Computed values

## Zr2ZnSi (space group Amm2)
r2SCAN results
density of states N(E) averaged over approximately EF ± 0.2 eV: 0.560 states/eV per atom
average electron speed at the Fermi level: 4.151 10⁵ m/s

## Al5Rh4Ru(101) slab (space group P4/mmm, no. 123), 5.8 Å thick film
optPBE-vdW results
density of states N(E) averaged over approximately EF ± 0.2 eV: 0.618 states/eV per atom

## Mo3V (space group Immm, no. 71)
LDA results
density of states N(E) averaged over approximately EF ± 0.2 eV: 0.510 states/eV per atom
average electron speed at the Fermi level: 6.866 10⁵ m/s

## Ag5Pt7(100) slab (space group P2/m, no. 10), 5.9 Å thick film
BLYP results
density of states N(E) averaged over approximately EF ± 0.2 eV: 1.101 states/eV per atom

## Zr4GeC2S (space group P-6m2, no. 187)
HSE06 results
density of states N(E) averaged over approximately EF ± 0.2 eV: 0.308 states/eV per atom

## ordered In0.75Al0.25P(11-20) slab (space group R-3m, no. 166), 5.7 Å thick film
HSE06 results
density of states N(E) averaged over approximately EF ± 0.2 eV: 0.345 states/eV per atom

## GaCoRhNb(110) slab (space group F-43m, no. 216), 8.6 Å thick film
HSE06 results
density of states N(E) averaged over approximately EF ± 0.2 eV: 0.255 states/eV per atom
degree of spin polarisation around EF: 1.56 %
max. atomic spin moment ms: 1.769 Bohr magnetons

## Mn2Fe2Co (space group Fmmm)
HSE06 results
density of states N(E) averaged over approximately EF ± 0.2 eV: 0.365 states/eV per atom
degree of spin polarisation around EF: -46.14 %
max. atomic spin moment ms: 3.587 Bohr magnetons

## CuPdBr6 (space group C2/m, no. 12), 2D sheet, layer count 2
LDA results
density of states N(E) averaged over approximately EF ± 0.2 eV: 0.717 states/eV per atom
max. atomic spin moment ms: 0.000 Bohr magnetons

## Sn3ZnMg4(110) slab (space group P4/mmm, no. 123), 4.5 Å thick film
rev-vdW-DF2 results
remark: doubtful
density of states N(E) averaged over approximately EF ± 0.2 eV: 0.435 states/eV per atom

## Al3Pt4Sc(11-20) slab (space group R-3m, no. 166), 8.6 Å thick film
r2SCAN results
density of states N(E) averaged over approximately EF ± 0.2 eV: 0.406 states/eV per atom

## NiTaHfSi2(010) slab (space group C2/m, no. 12), 5.7 Å thick film
SOGGA results
density of states N(E) averaged over approximately EF ± 0.2 eV: 0.834 states/eV per atom

## half-Heusler RuZrSb(110) slab, 19.9 Å thick film
TM results
density of states N(E) averaged over approximately EF ± 0.2 eV: 1.187 states/eV per atom

## WNbHf2C4(010) slab (space group C2/m, no. 12), 4.7 Å thick film
r2SCAN+SOC results
density of states N(E) averaged over approximately EF ± 0.2 eV: 0.410 states/eV per atom

## Pt8Mg(110) slab (space group I4/mmm, no. 139), 11.7 Å thick film
HISS results
density of states N(E) averaged over approximately EF ± 0.2 eV: 0.611 states/eV per atom

## Co5Ti(100) slab (space group Cmmm, no. 65), 3.5 Å thick film
r2SCAN results
remark: doubtful
density of states N(E) averaged over approximately EF ± 0.2 eV: 0.837 states/eV per atom
degree of spin polarisation around EF: -48.91 %
max. atomic spin moment ms: 1.888 Bohr magnetons

## KSr2RuO5 (space group Immm)
PBEsol results
remark: not the ground state
density of states N(E) averaged over approximately EF ± 0.2 eV: 0.344 states/eV per atom
degree of spin polarisation around EF: 7.18 %
isotropic shear modulus μ (Hill approximation): 40.43 GPa
E_VRH: 105.2 GPa
max. atomic spin moment ms: 1.242 Bohr magnetons
νH: 0.301

## Ga6Ag5Mg(010) slab (space group C2/m, no. 12), 4.4 Å thick film
r2SCAN+D3(BJ)-ATM results
remark: doubtful
density of states N(E) averaged over approximately EF ± 0.2 eV: 0.487 states/eV per atom

## Al2CuPtRu2(010) slab (space group Cmmm, no. 65), 12.6 Å thick film
PBEsol results
density of states N(E) averaged over approximately EF ± 0.2 eV: 0.908 states/eV per atom

## Ge6SiC(010) slab (space group Cm, no. 8), 5.6 Å thick film
HISS results
density of states N(E) averaged over approximately EF ± 0.2 eV: 0.166 states/eV per atom

## Ni2PtCo2, thin (001)-oriented layer, ~8 Å thick ({110} of the parent tetragonal lattice), outermost Co replaced by Mn
HSE06 results
density of states N(E) averaged over approximately EF ± 0.2 eV: 0.167 states/eV per atom
degree of spin polarisation around EF: 30.71 %
max. atomic spin moment ms: 4.346 Bohr magnetons

## PtIrW2 (space group P4/mmm, no. 123)
HSE06 results
density of states N(E) averaged over approximately EF ± 0.2 eV: 0.447 states/eV per atom
average electron speed at the Fermi level: 5.788 10⁵ m/s

## SrPdP (space group P-6m2)
LDA results
density of states N(E) averaged over approximately EF ± 0.2 eV: 0.485 states/eV per atom
average electron speed at the Fermi level: 5.648 10⁵ m/s

## ZrWMoN2 (space group Cc)
vdW-DF-cx results
density of states N(E) averaged over approximately EF ± 0.2 eV: 0.443 states/eV per atom

## GaZn4Pt5 (space group P4/mmm, no. 123)
HSE06 results
density of states N(E) averaged over approximately EF ± 0.2 eV: 0.187 states/eV per atom

## Mo2Ta2CN(11-20) slab (space group P-3m1, no. 164), 9.3 Å thick film
LDA results
density of states N(E) averaged over approximately EF ± 0.2 eV: 0.623 states/eV per atom

## Ag2La2O5 (space group C2/m, no. 12)
r2SCAN+D3(BJ) results
density of states N(E) averaged over approximately EF ± 0.2 eV: 0.265 states/eV per atom

## RhNb2(100) slab (space group I4/mcm, no. 140), 6.2 Å thick film
SCAN+rVV10 results
density of states N(E) averaged over approximately EF ± 0.2 eV: 1.239 states/eV per atom

## Sn5In, thin (010)-oriented layer, ~14 Å thick ({110} of the parent tetragonal lattice), outermost Sn replaced by Ge
AM05 results
density of states N(E) averaged over approximately EF ± 0.2 eV: 0.466 states/eV per atom

## Mo3Ti4(10-11) slab (space group R-3m, no. 166), 11.3 Å thick film
HSEsol results
density of states N(E) averaged over approximately EF ± 0.2 eV: 0.913 states/eV per atom

## Sc2SbS(001) slab (space group Pnma, no. 62), 13.1 Å thick film
r2SCAN results
density of states N(E) averaged over approximately EF ± 0.2 eV: 0.844 states/eV per atom

## Ru6Mo, thin (001)-oriented layer, slab thickness ca. 12 Å, Miller indices {210} in the underlying cubic lattice, Ni substitution at the outermost Ru positions
PBEsol results
density of states N(E) averaged over approximately EF ± 0.2 eV: 1.087 states/eV per atom